Computed values

When rhombohedral Cd₅STe₄ (space group R3m) (uniaxially strained by +0.8% along [11̄00]) is calculated with DFT (PBEsol), the volume is 32.2 Å3/atom. We ran mTASK on orthorhombic Si₃CSn₂ (space group Imm2) and found that its density of states N(E) averaged over approximately EF ± 0.4 eV is 0.145 states/eV per atom.